r2SCANh run on ZrGeO4 in Cmmm finished: calculated smallest direct gap = 2.898 eV
HSE12s run on lead gold oxide (Pb5Au2O8) in I4/mmm, at the lattice parameters of Ba5Au2O8 finished: calculated smallest direct gap = 1.094 eV
r2SCAN-L run on magnesium selenide (MgSe) in R3m finished: calculated smallest direct gap = 3.182 eV [expt.: MgSe (zincblende, F-43m): band gap 4.0 eV]
WC run on 2H-CuAlO2 in P63/mmc finished: calculated smallest direct gap = 2.537 eV
evGW@r2SCAN run on strontium magnesium tin nitride (SrMg3SnN4) in Cm finished: calculated smallest direct gap = 2.566 eV
mBEEF run on Au2GeSSe2 in Cmc21 finished: calculated smallest direct gap = 1.276 eV
optB86b-vdW run on magnesium molybdenum arsenide (Mg3MoAs4) in Pmn21 finished: calculated smallest direct gap = 0.742 eV
B1WC run on Sn3NO4F3 in R3 finished: calculated smallest direct gap = 2.813 eV
evGW0@PBEsol run on In2GaAlP4 in R3m, on the lattice of In2GaAlAs4 finished: calculated smallest direct gap = 1.193 eV
DD-PBE0 run on GaNbO4 in C2/m, +0.75% biaxial strain in the (001) plane finished: calculated smallest direct gap = 5.994 eV
HSE run on Al2TeSe4 in I4/m, -1% uniaxial strain along [110] finished: calculated smallest direct gap = 2.631 eV
HISS run on CsK4CuO2Se in P4/mmm, +1.5% uniaxial strain along [001] finished: calculated smallest direct gap = 3.103 eV